When Te3Se (No. 5) is calculated with a photodiode's simulation (drift-diffusion, with HSE06's gap and carriers and r2SCAN+rVV10's spectrum), the photodiode bandwidth is 59.99 GHz, the bandwidth-efficiency product is 59.98 GHz, the saturation current density is 18785.2 A/cm² and the quantum efficiency at 940 nm is 100 %.

We ran a photodiode's simulation (drift-diffusion, with HSE06's gap and AMSET on r2SCAN's bands) on cubic spinel Zn2GeO4 (Fd-3m) (wavelength: 266, thickness: 1200, diameter: 40, bias: 3, gap: HSE06, bands: semilocal) and found that its photodiode bandwidth is 17.14 GHz, its quantum efficiency at 266 nm is 100 %, its bandwidth-efficiency product is 17.14 GHz and its saturation current density is 2444.6 A/cm².

When RbMgAsO4 (No. 11) is calculated with a photodiode's simulation (drift-diffusion, with HSE06's gap and AMSET on r2SCAN's bands), the photodiode bandwidth is 0.34 GHz, the bandwidth-efficiency product is 0.01 GHz, the saturation current density is 71.1 A/cm² and the quantum efficiency at 213 nm is 4 %.

When Al2CS (I-42d) (wavelength: 405, thickness: 400, diameter: 20, bias: 0.8, gap: HSE06, bands: semilocal) is calculated with a photodiode's simulation (drift-diffusion, with HSE06's gap and AMSET on r2SCAN's bands), the photodiode bandwidth is 33.54 GHz, the quantum efficiency at 405 nm is 0.00 %, the bandwidth-efficiency product is 0.05 GHz and the saturation current density is 7434.3 A/cm².

We ran a photodiode's simulation (drift-diffusion, with HSE06's gap and AMSET on r2SCAN's bands) on ordered Mg0.5Zn0.5O (No. 141) (wavelength: 193, thickness: 1200, diameter: 40, bias: 3, gap: HSE06, bands: semilocal) and found that its photodiode bandwidth is 16.09 GHz, its quantum efficiency at 193 nm is 100 %, its bandwidth-efficiency product is 16.09 GHz and its saturation current density is 2536.5 A/cm².

We ran a photodiode's simulation (drift-diffusion, with HSE06's gap and carriers and r2SCAN's spectrum) on orthorhombic LaGaO3 (Pnma) (wavelength: 193, thickness: 2000, diameter: 50, bias: 3, gap: HSE06, bands: hse06) and found that its photodiode bandwidth is 5.35 GHz, its quantum efficiency at 193 nm is 100 %, its bandwidth-efficiency product is 5.35 GHz and its saturation current density is 986.9 A/cm².

When Cd2(CN2)S (P-4m2) (wavelength: 248, thickness: 2000, diameter: 50, bias: 3, gap: HSE06, bands: semilocal) is calculated with a photodiode's simulation (drift-diffusion, with HSE06's gap and AMSET on r2SCAN's bands), the photodiode bandwidth is 1.59 GHz, the quantum efficiency at 248 nm is 100 %, the bandwidth-efficiency product is 1.59 GHz and the saturation current density is 63.0 A/cm².

We ran a photodiode's simulation (drift-diffusion, with HSE06's gap and AMSET on r2SCAN's bands) on CdGaAsS (No. 29) and found that its photodiode bandwidth is 58.01 GHz, its bandwidth-efficiency product is 54.81 GHz, its saturation current density is 9417.3 A/cm² and its quantum efficiency at 530 nm is 94 %.

We ran a photodiode's simulation (drift-diffusion from r2SCAN and HSE06, with an input set by hand) on ZnSn2O5 (No. 63) (wavelength: 355, thickness: 2000, diameter: 80, bias: 5, gap: HSE06, bands: semilocal, electron mobility: 20, permittivity: 40, shift: -0.38) (remark: with an input set by hand) and found that its photodiode bandwidth is 1.10 GHz, its quantum efficiency at 355 nm is 87 %, its bandwidth-efficiency product is 0.96 GHz and its saturation current density is 520.4 A/cm².

When FeGeSi (No. 64) (wavelength: 940, thickness: 600, diameter: 5, bias: 1.2, gap: own, bands: semilocal) is calculated with a photodiode's simulation (drift-diffusion, with r2SCAN's gap and AMSET on r2SCAN's bands), the photodiode bandwidth is 63.35 GHz, the quantum efficiency at 940 nm is 100 %, the bandwidth-efficiency product is 63.35 GHz and the saturation current density is 21144.0 A/cm².

We ran a photodiode's simulation (drift-diffusion, with HSE06's gap and AMSET on r2SCAN's bands) on BeIrSbS2 (No. 29) (wavelength: 430, thickness: 500, diameter: 20, bias: 1.2, gap: HSE06, bands: semilocal) and found that its photodiode bandwidth is 26.97 GHz, its quantum efficiency at 430 nm is 99 %, its bandwidth-efficiency product is 26.79 GHz and its saturation current density is 5761.9 A/cm².

We ran a photodiode's simulation (drift-diffusion, with HSE06's gap and AMSET on r2SCAN's bands) on monoclinic hafnia (No. 14) (wavelength: 213, thickness: 1200, diameter: 40, bias: 3, gap: HSE06, bands: semilocal) and found that its photodiode bandwidth is 4.52 GHz, its quantum efficiency at 213 nm is 88 %, its bandwidth-efficiency product is 3.98 GHz and its saturation current density is 2082.9 A/cm².

We ran a photodiode's simulation (drift-diffusion, with HSE06's gap and AMSET on r2SCAN's bands) on Sr3SnS4 (No. 160) (wavelength: 580, thickness: 500, diameter: 5, bias: 0, gap: HSE06, bands: semilocal) and found that its photodiode bandwidth is 20.65 GHz, its quantum efficiency at 580 nm is 99 %, its bandwidth-efficiency product is 20.51 GHz and its saturation current density is 2875.0 A/cm².

We ran a photodiode's simulation (drift-diffusion, with HSE06's gap and AMSET on r2SCAN's bands) on PbSn3O8 (No. 3) (wavelength: 355, thickness: 2000, diameter: 50, bias: 3, gap: HSE06, bands: semilocal) and found that its photodiode bandwidth is 10.63 GHz, its quantum efficiency at 355 nm is 100 %, its bandwidth-efficiency product is 10.63 GHz and its saturation current density is 579.0 A/cm².

We ran a photodiode's simulation (drift-diffusion, with HSE06's gap and carriers and r2SCAN's spectrum) on MgGe4S2 (R-3m) (wavelength: 850, thickness: 1500, diameter: 30, bias: 3, gap: HSE06, bands: hse06) and found that its photodiode bandwidth is 30.89 GHz, its quantum efficiency at 850 nm is 94 %, its bandwidth-efficiency product is 29.18 GHz and its saturation current density is 3650.8 A/cm².

When Sr2Ga2O5 (No. 46) (wavelength: 248, thickness: 2000, diameter: 80, bias: 5, gap: HSE06, bands: semilocal, shift: 0.57) is calculated with a photodiode's simulation (drift-diffusion from r2SCAN and HSE06, with an input set by hand) (remark: with an input set by hand), the photodiode bandwidth is 4.93 GHz, the quantum efficiency at 248 nm is 100 %, the bandwidth-efficiency product is 4.93 GHz and the saturation current density is 699.1 A/cm².

We ran a photodiode's simulation (drift-diffusion, with HSE06's gap and carriers and r2SCAN+rVV10's spectrum) on PbHgSe2 (P3m1) (wavelength: 980, thickness: 1000, diameter: 20, bias: 1, gap: HSE06, bands: hse06) and found that its photodiode bandwidth is 1.99 GHz, its quantum efficiency at 980 nm is 56 %, its bandwidth-efficiency product is 1.12 GHz and its saturation current density is 572.8 A/cm².

We ran a photodiode's simulation (drift-diffusion, with HSE06's gap and AMSET on r2SCAN's bands) on ordered Ba0.75Sr0.25O (No. 139) (wavelength: 248, thickness: 2000, diameter: 80, bias: 5, gap: HSE06, bands: semilocal) and found that its photodiode bandwidth is 1.29 GHz, its quantum efficiency at 248 nm is 100 %, its bandwidth-efficiency product is 1.29 GHz and its saturation current density is 618.3 A/cm².

When barium gallate (BaGa2O4) (No. 173) is calculated with a photodiode's simulation (drift-diffusion, with HSE06's gap and AMSET on r2SCAN's bands) (remark: for evenly absorbed light, since the calculation absorbs none), the photodiode bandwidth is 0.30 GHz and the saturation current density is 115.5 A/cm².

When RaCeN2 (No. 8) (wavelength: 850, thickness: 1500, diameter: 20, bias: 2, gap: HSE06, bands: hse06) is calculated with a photodiode's simulation (drift-diffusion, with HSE06's gap and carriers and r2SCAN's spectrum), the photodiode bandwidth is 2.80 GHz, the quantum efficiency at 850 nm is 93 %, the bandwidth-efficiency product is 2.60 GHz and the saturation current density is 3433.8 A/cm².

We ran a photodiode's simulation (drift-diffusion, with HSE06's gap and AMSET on r2SCAN's bands) on Mg2CdTe3 (No. 156) (wavelength: 355, thickness: 2000, diameter: 80, bias: 5, gap: HSE06, bands: semilocal) and found that its photodiode bandwidth is 9.89 GHz, its quantum efficiency at 355 nm is 100 %, its bandwidth-efficiency product is 9.89 GHz and its saturation current density is 519.1 A/cm².

When chalcopyrite cadmium silicon arsenide (wavelength: 850, thickness: 800, diameter: 10, bias: 2.8, gap: HSE06, bands: hse06) is calculated with a photodiode's simulation (drift-diffusion, with HSE06's gap and carriers and r2SCAN+rVV10's spectrum) (remark: for evenly absorbed light, since the calculation absorbs none), the photodiode bandwidth is 57.68 GHz and the saturation current density is 22878.2 A/cm².

We ran a photodiode's simulation (drift-diffusion from r2SCAN and HSE06, with an input set by hand) on ZrTaN3 (No. 148) (wavelength: 355, thickness: 2000, diameter: 80, bias: 5, gap: HSE06, bands: semilocal, electron mobility: 31.5, hole mobility: 14.5) (remark: with an input set by hand) and found that its photodiode bandwidth is 1.36 GHz, its quantum efficiency at 355 nm is 100 %, its bandwidth-efficiency product is 1.36 GHz and its saturation current density is 644.1 A/cm².

When InGeAsS (No. 186) (wavelength: 580, thickness: 500, diameter: 5, bias: 0, gap: HSE06, bands: semilocal) is calculated with a photodiode's simulation (drift-diffusion, with HSE06's gap and AMSET on r2SCAN's bands), the photodiode bandwidth is 37.76 GHz, the quantum efficiency at 580 nm is 82 %, the bandwidth-efficiency product is 30.97 GHz and the saturation current density is 5921.6 A/cm².

When GeTe2O8 (No. 9) (wavelength: 266, thickness: 1200, diameter: 40, bias: 3, gap: HSE06, bands: semilocal) is calculated with a photodiode's simulation (drift-diffusion, with HSE06's gap and AMSET on r2SCAN's bands), the photodiode bandwidth is 8.76 GHz, the quantum efficiency at 266 nm is 100 %, the bandwidth-efficiency product is 8.76 GHz and the saturation current density is 843.9 A/cm².

We ran a photodiode's simulation (drift-diffusion, with HSE06's gap and carriers and r2SCAN+rVV10's spectrum) on AlGe8As (No. 160) (wavelength: 940, thickness: 800, diameter: 10, bias: 2.8, gap: HSE06, bands: hse06) and found that its photodiode bandwidth is 88.28 GHz, its quantum efficiency at 940 nm is 84 %, its bandwidth-efficiency product is 74.59 GHz and its saturation current density is 33297.0 A/cm².

We ran a photodiode's simulation (drift-diffusion, with HSE06's gap and AMSET on r2SCAN's bands) on Cd2Ge2AsP3 (No. 5) (wavelength: 670, thickness: 2000, diameter: 20, bias: 3, gap: HSE06, bands: semilocal) and found that its photodiode bandwidth is 37.65 GHz, its quantum efficiency at 670 nm is 100 %, its bandwidth-efficiency product is 37.59 GHz and its saturation current density is 4336.8 A/cm².

When GaSbS4 (I-4) (wavelength: 355, thickness: 2000, diameter: 80, bias: 5, gap: HSE06, bands: semilocal) is calculated with a photodiode's simulation (drift-diffusion, with HSE06's gap and AMSET on r2SCAN's bands), the photodiode bandwidth is 1.27 GHz, the quantum efficiency at 355 nm is 100 %, the bandwidth-efficiency product is 1.27 GHz and the saturation current density is 76.6 A/cm².

When KTmO2 (No. 166) (wavelength: 213, thickness: 1200, diameter: 40, bias: 3, gap: HSE06, bands: semilocal) is calculated with a photodiode's simulation (drift-diffusion, with HSE06's gap and AMSET on r2SCAN's bands), the photodiode bandwidth is 6.57 GHz, the quantum efficiency at 213 nm is 99 %, the bandwidth-efficiency product is 6.48 GHz and the saturation current density is 1733.8 A/cm².

We ran a photodiode's simulation (drift-diffusion, with HSE06's gap and AMSET on r2SCAN's bands) on ordered Hg0.5Cd0.5Br2 (No. 166) (wavelength: 355, thickness: 2000, diameter: 50, bias: 3, gap: HSE06, bands: semilocal) and found that its photodiode bandwidth is 1.23 GHz, its quantum efficiency at 355 nm is 97 %, its bandwidth-efficiency product is 1.20 GHz and its saturation current density is 144.0 A/cm².

We ran a photodiode's simulation (drift-diffusion, with HSE06's gap and AMSET on r2SCAN's bands) on MgSn2O5 (No. 63) (wavelength: 266, thickness: 1000, diameter: 30, bias: 2, gap: HSE06, bands: semilocal) and found that its photodiode bandwidth is 19.62 GHz, its quantum efficiency at 266 nm is 100 %, its bandwidth-efficiency product is 19.56 GHz and its saturation current density is 2536.2 A/cm².

We ran a photodiode's simulation (drift-diffusion, with HSE06's gap and AMSET on r2SCAN's bands) on PbSb2O6-type strontium metaantimonate (wavelength: 193, thickness: 2000, diameter: 80, bias: 5, gap: HSE06, bands: semilocal) and found that its photodiode bandwidth is 3.74 GHz, its quantum efficiency at 193 nm is 100 %, its bandwidth-efficiency product is 3.74 GHz and its saturation current density is 262.6 A/cm².